Simulation summary

1. trigonal CaAl2Si2 (P-3m1), neutral Ca vacancy (V_{Ca}), biaxially strained by +1% in the (0001) plane, cell of 30 atoms: LDA near-Fermi-level density of states (DOS, window half-width ≈ 0.4 eV) 0.256 states/eV per atom
2. L10 PdHg, Al-on-Hg substitution (Al_{Hg}), site fraction 1/16: SCAN near-Fermi-level density of states (DOS, window half-width ≈ 0.4 eV) 0.300 states/eV per atom